Simulation summary

1. Au₃Ca₄Sb (I4/mmm): BEEF-vdW density of electronic states g(E) within roughly 0.2 eV on either side of the Fermi level 0.496 states/eV per atom